Q: What does PBE0-D3(BJ)//ωB97X-D3(BJ) give for an intermediate formed when Mo(CH3)3F3 undergoes gas-phase ligand exchange with Al(CH3)3 to yield Mo(CH3)4F2 and Al(CH3)2F (singlet state, after bond formation but before bond cleavage) (remark: not checked against measurements)?
A: The H_rel (298 K, separated reactants as zero) is -76.3 kJ/mol.

Q: What does ωB97M-V//ωB97X-D3(BJ) give for the reactant complex of the gas-phase ligand exchange NbH2Cl3 + AlH3 → NbH3Cl2 + AlH2Cl (singlet) (remark: not checked against measurements)?
A: The H_rel (298 K, separated reactants as zero) is -127.7 kJ/mol.

Q: What does r²SCAN-D4//ωB97X-D3(BJ) give for the entrance-channel complex of the gas-phase HfH2Cl2 + AlH3 → HfH3Cl + AlH2Cl exchange reaction (calculated as a singlet) (remark: not checked against measurements)?
A: The H_rel (298 K, separated reactants as zero) is -179.3 kJ/mol.

Task: estimate the PBE0-D3(BJ)//ωB97X-D3(BJ) result for the entrance-channel complex of the gas-phase WO2Cl2 + Ga(CH3)3 → WO2(CH3)Cl + Ga(CH3)2Cl exchange reaction (calculated as a singlet) (remark: not checked against measurements).
Answer: H_rel (298 K, separated reactants as zero) -20.1 kJ/mol

Q: What does PW6B95-D3(BJ)//ωB97X-D3(BJ) give for the reactant complex of the gas-phase protolysis MnCp2 + CH3C(O)OH → Mn(CH3C(O)O)Cp + CpH (sextet) (remark: not checked against measurements; a ground state's spin is unsure)?
A: The H_rel (298 K, separated reactants as zero) is -27.7 kJ/mol.

Task: estimate the PBE0-D3(BJ)//ωB97X-D3(BJ) result for the reactant complex of the gas-phase oxidative addition RhCl(PF3) + HBr → RhHBrCl(PF3) (triplet) (remark: not checked against measurements).
Answer: H_rel (298 K, separated reactants as zero) -51.4 kJ/mol

Task: estimate the ωB97M-V//ωB97X-D3(BJ) result for an intermediate of the gas-phase ligand exchange MoBr4 + BCl3 → MoBr3Cl + BBrCl2 (triplet, with both the old and the new bonds) (remark: not checked against measurements).
Answer: H_rel (298 K, separated reactants as zero) 12.1 kJ/mol

Q: What does r²SCAN-D4//ωB97X-D3(BJ) give for the reactant complex of the gas-phase ligand exchange AlH(CH3CH(CH3)O)(CH3) + BH3 → AlH2(CH3CH(CH3)O) + BH2CH3 (calculated as a singlet) (remark: not checked against measurements)?
A: The H_rel (298 K, separated reactants as zero) is -181.0 kJ/mol.

Task: estimate the ωB97M-V//ωB97X-D3(BJ) result for an intermediate local minimum on the potential energy surface of the gas-phase protolysis W(NH2)3Cl3 + NH3 → W(NH2)4Cl2 + HCl (2S + 1 = 1, sole reacting bonds: old H-N, new W-N) (remark: not checked against measurements).
Answer: H_rel (298 K, separated reactants as zero) -30.5 kJ/mol

Q: What does PBE0-D3(BJ)//ωB97X-D3(BJ) give for an intermediate in the insertion reaction SiHCl3 + GeH2 → GeH3SiCl3 in the gas phase (singlet state, off-pathway, with both old and new bonds present) (remark: not checked against measurements)?
A: The H_rel (298 K, separated reactants as zero) is -62.7 kJ/mol.

Task: estimate the PW6B95-D3(BJ)//ωB97X-D3(BJ) result for the product complex of the gas-phase protolysis MoCp2Cl2 + HI → MoCp2ClI + HCl (singlet) (remark: not checked against measurements).
Answer: H_rel (298 K, separated reactants as zero) -62.8 kJ/mol

Task: estimate the PW6B95-D3(BJ)//ωB97X-D3(BJ) result for the entrance-channel complex of the gas-phase Mo(CH2CHCHCH2)2 + NH3 → MoH(CH2CHCHCH2)2(NH2) oxidative addition (2S+1 = 3) (remark: not checked against measurements).
Answer: H_rel (298 K, separated reactants as zero) -74.2 kJ/mol

Task: estimate the PBE0-D3(BJ)//ωB97X-D3(BJ) result for the product adduct in the gas-phase ligand-exchange reaction of HfF4 with GeH4 to give HfHF3 and GeH3F (calculated as a singlet) (remark: not checked against measurements).
Answer: H_rel (298 K, separated reactants as zero) 106.6 kJ/mol

Q: What does PBE0-D3(BJ)//ωB97X-D3(BJ) give for the prereaction complex for gas-phase formation of Ta(NH2)2Br3 and HBr from Ta(NH2)Br4 and NH3 by protonolysis (calculated as a singlet) (remark: not checked against measurements)?
A: The H_rel (298 K, separated reactants as zero) is -95.8 kJ/mol.

Task: estimate the PBE0-D3(BJ)//ωB97X-D3(BJ) result for the product adduct in the gas-phase ligand-exchange reaction of Nb(CH3)3Cl2 with BH3 to give NbH(CH3)2Cl2 and BH2CH3 (calculated as a singlet) (remark: not checked against measurements).
Answer: H_rel (298 K, separated reactants as zero) -165.2 kJ/mol

Task: estimate the PW6B95-D3(BJ)//ωB97X-D3(BJ) result for the reactant complex of the gas-phase insertion Ti(N(CH3)2)2Cl2 + SiF2 → Ti(N(CH3)2)2(SiClF2)Cl (singlet) (remark: not checked against measurements).
Answer: H_rel (298 K, separated reactants as zero) -38.9 kJ/mol

Q: What does PW6B95-D3(BJ)//ωB97X-D3(BJ) give for the product complex (PC) for SiH3N(CH3)2 + CH3C(O)OH → SiH3OC(CH3)(O) + HN(CH3)2 (protolysis, gas phase) (calculated as a singlet) (remark: not checked against measurements)?
A: The H_rel (298 K, separated reactants as zero) is -70.7 kJ/mol.

Task: estimate the r²SCAN-D4//ωB97X-D3(BJ) result for the prereactive complex in the gas-phase abstraction reaction of Br atoms with Al(C2H5)3 forming Al(CH3CH)(C2H5)2 and HBr (doublet spin state) (remark: not checked against measurements).
Answer: H_rel (298 K, separated reactants as zero) -202.4 kJ/mol

Task: estimate the r²SCAN-D4//ωB97X-D3(BJ) result for the prereaction complex for gas-phase formation of WO(OH)3Cl and HCl from WO(OH)2Cl2 and H2O by protonolysis (calculated as a singlet) (remark: not checked against measurements).
Answer: H_rel (298 K, separated reactants as zero) -50.3 kJ/mol

Task: estimate the PBE0-D3(BJ)//ωB97X-D3(BJ) result for the product complex of the gas-phase protolysis Ir(acac)(CO)2 + PH3 → Ir(PH2)(CO)2 + Hacac (singlet; Hacac: acetylacetone (enol), acac: acetylacetonate) (remark: not checked against measurements).
Answer: H_rel (298 K, separated reactants as zero) 10.8 kJ/mol

Q: What does r²SCAN-D4//ωB97X-D3(BJ) give for the product adduct in the gas-phase ligand-exchange reaction of TiF4 with In(CH3)3 to give Ti(CH3)F3 and In(CH3)2F (calculated as a singlet) (remark: not checked against measurements)?
A: The H_rel (298 K, separated reactants as zero) is -61.7 kJ/mol.

Q: What does r²SCAN-D4//ωB97X-D3(BJ) give for the prereaction complex for gas-phase formation of Al(CH3O)3 and C2H6 from Al(C2H5)(CH3O)2 and CH3OH by protonolysis (calculated as a singlet) (remark: not checked against measurements)?
A: The H_rel (298 K, separated reactants as zero) is -91.7 kJ/mol.

Q: What does PW6B95-D3(BJ)//ωB97X-D3(BJ) give for the prereaction complex for gas-phase formation of Rh(OOH)Cl2 and HCl from RhCl3 and H2O2 by protonolysis (calculated as a singlet) (remark: not checked against measurements; a ground state's spin is unsure)?
A: The H_rel (298 K, separated reactants as zero) is -91.5 kJ/mol.

Q: What does r²SCAN-D4//ωB97X-D3(BJ) give for the prereaction complex for gas-phase formation of Sc(OH)2Br and HBr from Sc(OH)Br2 and H2O by protonolysis (calculated as a singlet) (remark: not checked against measurements)?
A: The H_rel (298 K, separated reactants as zero) is -113.2 kJ/mol.